Relaxed structures from a DFT study of the aqueous cleavage of the Si-N bond of Si(SiH3)3-NHSiH3 (a cluster model of silicon-rich nitride) by HF; 3 further explicit waters

They can include metastable forms and fragments. Learned potentials proposed many of the starting structures.

The reactants' complex (1 F, 20 H, 1 N, 3 O and 5 Si atoms, singlet), relaxed in B3LYP-D4 in a continuum of water:
30
pbc="F F F"
Si 1.671 -0.762 1.169
Si -0.065 0.821 1.267
Si 0.312 2.221 3.121
Si -2.088 -0.325 1.601
N -0.14 1.74 -0.242
Si -1.509 2.701 -0.751
F 2.346 -0.841 -2.724
O 0.086 -0.122 -2.406
O -0.928 -2.558 -1.87
O 1.661 -3.476 -2.194
H 1.95 -1.241 2.549
H 1.31 -1.93 0.327
H 2.907 -0.141 0.622
H 1.629 2.906 3.008
H -0.745 3.264 3.217
H 0.302 1.424 4.377
H -1.895 -1.234 2.762
H -3.217 0.593 1.905
H -2.444 -1.142 0.41
H 0.758 2.18 -0.474
H -2.701 1.822 -0.712
H -1.76 3.872 0.129
H -1.26 3.179 -2.131
H -1.218 -2.652 -0.95
H -0.006 0.49 -1.633
H -0.393 -0.962 -2.161
H -0.042 -2.996 -1.911
H 1.374 -0.49 -2.574
H 2.066 -3.751 -1.358
H 2.038 -2.587 -2.372

The products' complex (1 F, 20 H, 1 N, 3 O and 5 Si atoms, singlet), relaxed in B3LYP-D4 in a continuum of water:
30
pbc="F F F"
Si 1.81 0.452 2.372
Si -0.16 -0.835 2.371
Si 0.11 -3.055 1.641
Si -2.028 0.242 1.421
N 0.457 1.857 -1.31
Si 1.875 2.299 -2.218
F -0.568 -0.976 3.988
O -1.277 -1.618 -2.079
O -2.122 0.943 -2.741
O 0.552 -0.657 -0.254
H 1.611 1.732 1.645
H 2.208 0.772 3.771
H 2.929 -0.285 1.731
H -0.94 -3.418 0.653
H 0.002 -3.99 2.795
H 1.44 -3.254 1.007
H -1.654 1.527 0.779
H -3.013 0.534 2.499
H -2.691 -0.619 0.409
H 0.246 2.448 -0.503
H 2.066 1.278 -3.276
H 3.031 2.295 -1.29
H 1.802 3.637 -2.867
H -2.817 1.188 -2.111
H -1.955 -2.116 -1.6
H -0.409 1.725 -1.848
H -1.887 0.014 -2.503
H 1.421 -1.035 -0.457
H 0.576 0.279 -0.633
H -0.616 -1.365 -1.39

An intermediate (1 F, 20 H, 1 N, 3 O and 5 Si atoms, singlet), relaxed in B3LYP-D4 in a continuum of water:
30
pbc="F F F"
Si -0.321 -0.616 -1.93
Si -0.703 0.69 -0.008
Si -0.459 0.101 2.26
Si -1.286 2.938 -0.367
N 1.469 1.206 -0.004
Si 2.201 1.963 -1.44
F -2.418 0.167 0.003
O 2.156 -1.579 0.64
O -2.584 -2.548 0.554
O 0.077 -3.402 0.573
H -0.941 -1.959 -1.81
H 1.12 -0.791 -2.253
H -0.962 0.062 -3.091
H 0.804 0.621 2.85
H -0.515 -1.362 2.5
H -1.593 0.715 3.006
H -2.054 3.082 -1.634
H -2.16 3.411 0.742
H -0.109 3.846 -0.438
H 1.871 0.275 0.204
H 2.697 3.303 -1.059
H 1.16 2.093 -2.485
H 3.306 1.114 -1.937
H 1.64 1.776 0.83
H -0.852 -3.07 0.565
H 2.523 -1.644 1.534
H -2.976 -2.653 1.434
H 0.155 -3.934 -0.233
H 1.399 -2.214 0.631
H -2.645 -1.589 0.366
